DFT results

| compound | symmetry | case | functional | computed E_gap [eV] |
|---|---|---|---|---|
| ordered Cd0.6Hg0.4S | I-4m2, No. 119 | - | HSE06 | 1.28 |
| ordered Fe5Si0.5Ge0.5 | C2/m, No. 12 | - | HSE06 | 0.00 |
| AuNiO2 | P63/mmc | - | HSE06 | 0.00 |
| BaSrAl2Ga2O8 | P-3 | +0.5% biaxial strain in the (0001) plane | DD-RSH-CAM | 7.45 |